CVMo [P3m1], 1/1 superlattice by PET-MAD-S 1.6 (machine-learned potential) -> incompressibility 233 GPa